{"formula": "monoclinic HfO2", "case": "pair made of a niobium dopant on a hafnium site and hydrogen at an interstitial site (Nb(Hf)–H(i)), charge 0, atom: O with 1 Nb at 1.96 Å and 2 Hf at 2.09 to 2.18 Å, 2.0 Å from the defect", "xc": "r2SCAN", "ground-state Bader charge of O [e]": -1.23, "shift in the QTAIM atomic charge of O from its value in the defect-free crystal [e]": 0.06}
{"formula": "baddeleyite (ZrO2)", "case": "pair made of a gallium dopant on a zirconium site and a strontium dopant on a zirconium site (Ga(Zr)–Sr(Zr)), in the q = -3 charge state", "xc": "r2SCAN", "mean Bader charge on 2 O atoms at 3.2 Å from the defect centre [e]": -1.35, "mean Bader charge on 2 O atoms at 3.3 Å from the defect centre [e]": -1.29, "q_Bader(O) for one atom 3.4 Å from the defect center [e]": -1.30, "q_Bader(O) for one atom 3.5 Å from the defect center [e]": -1.35, "q_Bader(O) for one atom 3.9 Å from the defect center [e]": -1.35, "q_Bader(O) for one atom 4.0 Å from the defect center [e]": -1.36}
{"formula": "β-phase Ga2O3 (010) facet with a hydroxyl layer of 5.8 terminally bound and 5.8 bridge-bonded OH per nm²", "case": "O atom (in C9H21O3Ti; bonded to C and Ti; accepting an H bond from O; one of 3 alike) of the adsorbed product of the step O-H* + Ti(OiPr)4 → O-Ti(OiPr)3* + iPrOH, coverage 0.73 × 10¹⁴ cm⁻²", "xc": "r²SCAN on r²SCAN+rVV10 geometries", "remark": "the product may have lower forms", "Bader charge on O in the ground state [e]": -1.19, "Bader charge of O with the core hole (hole charge included) [e]": -0.73, "adsorbate's uptake of Bader electrons in response to core ionisation (overstates the charge transfer)": 0.22, "highest minus lowest initial-state O 1s core-level shift (CLS) among like atoms [eV]": 0.31}
{"formula": "α-cristobalite SiO2(101) with 4.9 single silanols per nm²", "case": "surface O atom (bonded to Si, and to Sb of the adsorbate; 0.4 Å below the adsorbate-free surface's top heavy atom) beside the adsorbed product of the step O-Sb(OEt)2* + Sb(SiMe3)3 → O-Sb(OEt)(Sb(SiMe3)2)* + SiMe3(OEt) (earlier: Sb(OEt)3 binds at O-H and loses OEt as EtOH), coverage 0.61 per nm²", "xc": "r²SCAN on r²SCAN+rVV10 geometries", "remark": "the product may have lower forms", "Bader charge on O in the ground state [e]": -1.48}
{"formula": "α-Al2O3", "case": "pair made of a hafnium dopant on an aluminum site and an oxygen self-interstitial (Hf(Al)–O(i)), in the q = -1 charge state", "xc": "r2SCAN", "3-atom average QTAIM charge for the lower-valued of 2 kinds of O site 2.8 Å from the defect centre [e]": -1.66, "q_Bader(O) for one atom 2.8 Å from the defect center (higher of 2 distinct values at this distance) [e]": -1.59, "Bader charge on a single O atom at 2.9 Å from the defect centre, the lower of 2 distinct values there [e]": -1.68, "q_Bader(O) for one atom 2.9 Å from the defect center (higher of 2 distinct values at this distance) [e]": -1.60, "Bader charge on a single O atom at 3.2 Å from the defect centre, the lower of 2 distinct values there [e]": -1.67, "q_Bader(O) for one atom 3.2 Å from the defect center (higher of 2 distinct values at this distance) [e]": -1.61}
{"formula": "monoclinic ZrO2(010) sandwiched between TiN(001) electrodes with an excess of 5.5 O atoms/nm²", "case": "O atom (bonded to 1 Mg at 2.06 Å and 3 Zr at 2.10 to 2.30 Å; bonded to the added Mg; 4.4 Å into the monoclinic ZrO2(010) from the electrode's outer plane) at Mg on Zr's site (3.2 Å into the monoclinic ZrO2(010) from the electrode's outer plane) in a stack", "xc": "r2SCAN", "remark": "one small model of the interface; includes a wider rearrangement of the stack", "Bader charge on O in the ground state [e]": -1.40, "electron accumulation on the atom upon its core ionization, counted over bands within approx. 1 eV of the Fermi level": 0.00}
{"formula": "cubic Y2O3", "case": "pair made of a germanium dopant on an yttrium site and a germanium dopant on an yttrium site (Ge(Y)–Ge(Y)), +2 charge state, on the yttrium site with 6 oxygen neighbors between 2.25 and 2.33 Å", "xc": "r2SCAN", "q_Bader(O) for one atom 3.4 Å from the defect center [e]": -1.43, "q_Bader(O) for one atom 3.5 Å from the defect center [e]": -1.40, "q_Bader(O) for one atom 3.6 Å from the defect center [e]": -1.41, "q_Bader(O) for one atom 4.5 Å from the defect center [e]": -1.43, "q_Bader(Y) for one atom 4.7 Å from the defect center [e]": 2.21, "q_Bader(Y) for one atom 5.4 Å from the defect center [e]": 2.21}
{"formula": "single O atom inserted into amorphous Ru50Ti50", "case": "in one simulation cell, at the energetically most favorable site, 1.94, 1.95, 1.97 and 1.98 Å from neighboring Ti atoms", "xc": "r2SCAN", "remark": "a learned potential made the glass", "Bader charge QB of oxygen [e]": -1.33, "approximate partial molar volume of oxygen (per atom) [Å^3]": 6.2, "largest displacement of any host atom (here Ti) [angstrom]": 0.26}
{"formula": "hydroxylated hexagonal La2O3(0001) (10.0 OH/nm²)", "case": "O atom (in CHO2; bonded to C, and to 2 La of the surface; accepting an H bond from O) of the adsorbed product of the step OH* + HCOOH → O2CH* + H2O, coverage 0.83 × 10¹⁴ cm⁻²", "xc": "r²SCAN on r²SCAN+rVV10 geometries", "remark": "one of several forms of this termination; the surface is metastable, as it has a lower form; the product may have lower forms; a little less sure, as it converged slowly", "Bader charge of O with the core hole (hole charge included) [e]": -0.75, "adsorbate's uptake of Bader electrons in response to core ionisation (overstates the charge transfer)": 0.16}
{"formula": "bare bixbyite In2O3(111)", "case": "surface O atom (bonded to 3 In, and to Ta of the adsorbate; 0.5 Å below the adsorbate-free surface's top heavy atom) beside reacted TaCl5 (split into Cl4Ta (on In and O) and Cl (on In)), coverage 0.56 per nm²", "xc": "r²SCAN on r²SCAN+rVV10 geometries", "remark": "other products may be lower", "Bader charge on O in the ground state [e]": -1.28, "Bader charge of O with the core hole (hole charge included) [e]": -0.81}
{"formula": "hydroxylated wurtzite ZnO(10-10) with 3.0 on-top OH, 3.0 μ-OH and 3.0 H2O per square nanometre", "case": "surface O atom (bonded to H and Zn, and to Ga of the adsorbate; donating an H bond to O; level with the adsorbate-free surface's top heavy atom) beside the adsorbed product of the step O-H* + GaMe3 → O-GaMe2* + CH4, coverage 0.75 × 10¹⁴ cm⁻²", "xc": "r²SCAN on r²SCAN+rVV10 geometries", "remark": "the product may have lower forms", "Bader charge on O in the ground state [e]": -1.32, "Bader charge of O with the core hole (hole charge included) [e]": -1.04}
{"formula": "hydroxylated anatase TiO2(001), with 4.7 terminal OH per nm²", "case": "O atom (in C6H18N3O3Ti; bonded to H and O; donating an H bond to O) of the adsorbed product of the step O-Ti(NMe2)3* + O3 → O-Ti(NMe2)2(NMeCH2-OOOH)* (earlier: Ti(NMe2)4 binds at O-H and loses NMe2 as HNMe2), coverage 0.78 per nm²", "xc": "r²SCAN on r²SCAN+rVV10 geometries", "remark": "the real surface's full reconstruction is left out; the product may have lower forms; less sure, as electrons probably drifted into a level that the hole pulls down", "Bader charge of O with the core hole (hole charge included) [e]": -0.42, "adsorbate's uptake of Bader electrons in response to core ionisation (overstates the charge transfer)": 0.12}
{"formula": "Hf1 O4 Zr1", "sg": "Pc, monoclinic", "case": "pair made of a carbon dopant on an oxygen site and a lanthanum dopant on a zirconium site (C(O)–La(Zr)), polar orthorhombic phase, Hf and Zr in alternate (001) planes, charge +1, on the O site with 2 Hf at 2.13 to 2.25 Å and 2 Zr at 2.13 to 2.26 Å, atom: O with 1 C at 1.52 Å, 2 Hf at 2.16 to 2.33 Å and 2 Zr at 2.32 to 2.80 Å, 1.5 Å from the defect", "xc": "r2SCAN", "ground-state Bader charge of O [e]": -1.20, "shift in the QTAIM atomic charge of O from its value in the defect-free crystal [e]": 0.14}
{"formula": "monoclinic HfO2(010) sandwiched between TiN(001) electrodes with an excess of 7.5 O atoms/nm²", "case": "added O atom (bonded to 6 Ti at 2.15 to 2.48 Å; 4.4 Å into the electrode from the electrode's outer plane) at O on N's site (4.4 Å into the electrode from the electrode's outer plane) in a stack", "xc": "r2SCAN", "remark": "one small model of the interface", "Bader charge on O in the ground state [e]": -1.42}
{"formula": "Cl-terminated Si(111) (one Cl per top-layer Si atom)", "case": "O atom (in C4H10AlO; bonded to C and Al) of reacted AlMe2(OiPr) (split into C4H10AlClO (with Cl from the slab, with no bond to the surface) and CH3 (on Si)), coverage 0.87 × 10¹⁴ cm⁻²", "xc": "r²SCAN on r²SCAN+rVV10 geometries", "remark": "other products may be lower", "Bader charge on O in the ground state [e]": -1.41, "Bader charge of O with the core hole (hole charge included) [e]": -0.79, "adsorbate's uptake of Bader electrons in response to core ionisation (overstates the charge transfer)": 0.15}
{"formula": "MgO", "sg": "Fm-3m", "case": "Na on Mg's site next to Ti on Mg's site, charge +1", "xc": "r2SCAN", "mean Bader charge on 2 O atoms at 1.5 Å from the defect centre [e]": -1.47, "mean Bader charge on 2 O atoms at 2.5 Å from the defect centre [e]": -1.54, "mean Bader charge on 2 Mg atoms at 2.6 Å from the defect centre [e]": 1.67, "mean Bader charge on 2 O atoms at 2.6 Å from the defect centre [e]": -1.65, "mean Bader charge on 2 O atoms at 3.3 Å from the defect centre [e]": -1.55, "mean Bader charge on 2 O atoms at 3.4 Å from the defect centre [e]": -1.65}
{"formula": "bare Ge(100), with buckled dimers (p(2×2))", "case": "O atom (in CH3O; bonded to C, and to Ge of the surface) of the adsorbed product of the step MeOH → OMe* + H* (MeOH dissociates at a bond to H), coverage 0.78 per nm²", "xc": "r²SCAN on r²SCAN+rVV10 geometries", "remark": "the product may have lower forms", "Bader charge on O in the ground state [e]": -1.16, "Bader charge of O with the core hole (hole charge included) [e]": -0.70, "adsorbate's uptake of Bader electrons in response to core ionisation (overstates the charge transfer)": 0.34}
{"formula": "amorphous InGaZnO4 with 6.9 OH per nm²", "case": "O atom (in C7H12NOZr; bonded to H and Zr) of the adsorbed product of the step O-Zr(C5H5)(NMe2)2* + H2O → O-Zr(C5H5)(NMe2)(OH)* + HNMe2 (earlier: ZrCp(NMe2)3 binds at O-H and loses NMe2 as HNMe2), coverage 0.86 per nm²", "xc": "r²SCAN on r²SCAN+rVV10 geometries", "remark": "one small patch, and a learned potential made the glass; the surface is metastable, as it has a lower form; the product may have lower forms", "Bader charge on O in the ground state [e]": -1.28, "Bader charge of O with the core hole (hole charge included) [e]": -0.79, "adsorbate's uptake of Bader electrons in response to core ionisation (overstates the charge transfer)": 0.19}
{"formula": "bare InP(110)", "case": "O atom (in O3Ru; bonded to Ru, and to P and In of the surface) of reacted RuO4 (split into O3Ru (on In and P) and O (on In and P)), coverage 0.68 per nm²", "xc": "r²SCAN on r²SCAN+rVV10 geometries", "remark": "other products may be lower", "Bader charge on O in the ground state [e]": -1.38, "Bader charge of O with the core hole (hole charge included) [e]": -0.87, "adsorbate's uptake of Bader electrons in response to core ionisation (overstates the charge transfer)": 0.42}
{"formula": "W(110) (clean surface)", "case": "O atom (bonded to H and C, and to W of the surface) of intact adsorbed CF3COOH, coverage 0.88 × 10¹⁴ cm⁻²", "xc": "r²SCAN on r²SCAN+rVV10 geometries", "Bader charge on O in the ground state [e]": -1.20, "Bader charge of O with the core hole (hole charge included) [e]": -0.86, "adsorbate's uptake of Bader electrons in response to core ionisation (overstates the charge transfer)": 0.51}